La2Rh9B6 in P6/mmm, no. 191
functional: DFT-r2SCAN
mean interband ε2 from 800 to 2500 nm: 23

YPt2In in Amm2
functional: DFT-r2SCAN
width of hyperbolic range: 0.01 eV
mean interband ε2 from 800 to 2500 nm: 40

MnPF in P-1, no. 2
functional: DFT-r2SCAN
energy above hull: 202 meV/atom
cohesive energy: 3.96 eV/atom
density: 3.64 g/cm³

CaNiIrGe2 in I-4m2, no. 119
functional: DFT-r2SCAN
wavelength (dip in reflectance): 490 nm
reflectance (dip in reflectance): 35 %

KLuO2 in R-3m
functional: DFT-r2SCAN
field gradient Vzz (K): -4.76 ×10²¹ V/m²
field gradient's asymmetry (K): 0.00
quadrupole coupling size (K): 6.94 MHz
highest NQR line (K): 3.47 MHz
field gradient Vzz (Lu): 17.5 ×10²¹ V/m²
field gradient's asymmetry (Lu): 0.00

BaTiTeO6 in P312, no. 149
functional: DFT-r2SCAN
electrons per atom (filled shells, Te 5p): 1.2
band centre from the valence band top (filled shells, Te 5p): -4.75 eV
electrons per atom (filled shells, O 2p): 5.0
band centre from the valence band top (filled shells, O 2p): -1.84 eV

HfCrB2 in Amm2, no. 38
functional: DFT-r2SCAN
plasma frequency: 0.95 eV
rms Fermi velocity: 2.38 ×10⁵ m/s
resistivity times mean free path: 139 ×10⁻¹⁶ Ω m²
lowest plasma frequency: 0.76 eV
highest plasma frequency: 1.03 eV
resistivity times mean free path along best axis: 119 ×10⁻¹⁶ Ω m²

Ac4Co3FeO12 in P-1, no. 2
functional: r2SCAN+U
mean Bader charge (Co): 1.53 e
mean Bader charge (Fe): 1.90 e
mean Bader charge (Ac): 2.29 e
mean Bader charge (O): -1.30 e

La2NiPt3Zn4 in P-4m2, no. 115
functional: DFT-r2SCAN
interband ε2 (3 eV): 12
interband ε2 (5 eV): 5.3

PbThCl6 in R-3
functional: DFT-HSE06
theoretical band gap: 5.06 eV

Na3Fe2(PO4)3 in C2/c, no. 15
functional: r2SCAN+U
field gradient Vzz (Fe): 1.55 ×10²¹ V/m²
field gradient's asymmetry (Fe): 0.65

Nb5Rh6Au in Immm, no. 71
functional: DFT-r2SCAN
mean Bader charge (Nb): 1.14 e
mean Bader charge (Rh): -0.83 e
mean Bader charge (Au): -0.67 e

Sr2PtAs2 in C2/m, no. 12
functional: r2SCAN+rVV10
states at the Fermi level per eV per atom of its element (Sr 4d): 0.19
states at the Fermi level per eV per atom of its element (Pt 5d): 0.41
states at the Fermi level per eV per atom of its element (As 4s): 0.011
states at the Fermi level per eV per atom of its element (As 4p): 0.39

NaTm(CO3)2 in C2/c
functional: DFT-r2SCAN
formation energy: -2.30 eV/atom

NaLiMgSe2 in P3m1
functional: DFT-r2SCAN
electron mass (in the ab plane): 0.23 m_e
electron mass (along c): 0.27 m_e

V3Ge5 in Pnna, no. 52
functional: DFT-r2SCAN
states at the Fermi level: 0.41 per eV per atom

YScRuRh in P4mm, no. 99
functional: DFT-r2SCAN
electrons per atom (filled shells, Y 4d): 2.1
band centre from the Fermi level (filled shells, Y 4d): -2.10 eV
electrons per atom (filled shells, Sc 3d): 1.7
band centre from the Fermi level (filled shells, Sc 3d): -1.99 eV
electrons per atom (filled shells, Ru 4d): 7.5
band centre from the Fermi level (filled shells, Ru 4d): -1.64 eV

ScAg2In4 in P4/mmm
functional: DFT-r2SCAN
nearest neighbours (Ag–In): 2.84 Å
nearest neighbours (Sc–In): 3.02 Å

Ag2Au4Ga in Cmmm
functional: DFT-r2SCAN
electrons per atom (filled shells, Ga 4p): 2.5
band centre from the Fermi level (filled shells, Ga 4p): -4.40 eV

NiZnSb2 in P-3m1, no. 164
functional: DFT-r2SCAN
wavelength (dip in reflectance): 440 nm
reflectance (dip in reflectance): 52 %

Na2CrSb2S6 in C2/m
functional: DFT-r2SCAN
mean Bader charge (Na): 0.86 e
mean Bader charge (Cr): 1.43 e
mean Bader charge (Sb): 1.37 e
mean Bader charge (S): -0.98 e

TbErAc2O6 in P2_1/c, no. 14
functional: DFT-r2SCAN
volume: 15.9 Å³/atom

C26H22CuN4O10 in P-1
functional: DFT-HSE06
theoretical least direct gap: 3.27 eV

SmRu2 in P63/mmc
functional: DFT-r2SCAN
mean interband ε2 from 800 to 2500 nm: 59